Computed values

Compound, Space group, System, Functional, Remark, Result
IrSnTe4, C2, -, PBEsol, -, mean density of states in a window of roughly ±0.4 eV centred on EF 0.399 states/eV per atom; energy relative to the C2/m ordering 3.856 meV/atom
Rh3PO7, R3m, on the lattice of Co3PO7, r2SCAN, -, mean density of states in a window of roughly ±0.4 eV centred on EF 0.383 states/eV per atom
TaIr3, Pmmn, -, LDA, -, mean density of states in a window of roughly ±0.4 eV centred on EF 0.614 states/eV per atom
MoSnS4, Pmmn, -, HSE06+D3(BJ), -, mean density of states in a window of roughly ±0.4 eV centred on EF 0.236 states/eV per atom
Ti3ZrBi2P2, P-6m2, -, r2SCAN, -, mean density of states in a window of roughly ±0.4 eV centred on EF 0.484 states/eV per atom
Sr2CaMgCu4Sb4, C2/m, -, HSE06, -, mean density of states in a window of roughly ±0.4 eV centred on EF 0.051 states/eV per atom
HfVW2O10, Cm, -, PBEsol, -, mean density of states in a window of roughly ±0.4 eV centred on EF 0.214 states/eV per atom; near-EF spin polarization 29.00 %; highest spin magnetic moment among all atomic sites 0.406 μB
TaPtSe4, C2/c, -, r2SCAN+D3(BJ), doubtful: the cell's symmetry or starting geometry may have kept it from a lower structure, "mean density of states in a window of roughly ±0.4 eV centred on EF 0.464 states/eV per atom; E_rel (reference: P-3m1 ordering, 0% unlike pairs) 88.99 meV/atom"
PbHg3Te4, Amm2, Imm2 order, HSE06, doubtful: a label or description may not fit the structure that was computed, mean density of states in a window of roughly ±0.4 eV centred on EF 0.167 states/eV per atom
WRu6Al5, Cmmm, -, LDA, -, mean density of states in a window of roughly ±0.4 eV centred on EF 0.524 states/eV per atom
ScBN2, P3m1, on the lattice of AlBN2, rev-vdW-DF2, -, mean density of states in a window of roughly ±0.4 eV centred on EF 0.755 states/eV per atom
C14 TiCr2, -, -3% biaxial strain in the (0001) plane, r2SCAN, -, "mean density of states in a window of roughly ±0.4 eV centred on EF 0.723 states/eV per atom; strain energy per atom 25.44 meV/atom; average in-plane normal stress (+ tensile, − compressive) -9.883 GPa"
MoPt2Al4, R-3m, -, vdW-DF2, -, mean density of states in a window of roughly ±0.4 eV centred on EF 0.643 states/eV per atom
Au2InSn, Pm, Pm order with 0% unlike pairs, PBEsol, -, mean density of states in a window of roughly ±0.4 eV centred on EF 0.384 states/eV per atom
C4N5Se3, P-1, on the lattice of C4N5S3, HSE06+D3(BJ), -, mean density of states in a window of roughly ±0.4 eV centred on EF 0.146 states/eV per atom
SnPbSi4CGe5, R3, -, LDA, -, mean density of states in a window of roughly ±0.4 eV centred on EF 0.207 states/eV per atom